Simulation summary

formula; symmetry; functional; result
chalcopyrite zinc tin diphosphide; -; the study of doping limits (r2SCAN+rVV10, against HSE06's band edges); "p-type doping limit above the valence-band top -0.02 eV; n-type doping limit below the conduction-band bottom 0.29 eV"
orthorhombic K₂Te₃ (dipotassium tritelluride); Pnma, orthorhombic; the study of doping limits (r2SCAN+rVV10, against HSE06's band edges); p-type doping limit above the valence-band top -0.51 eV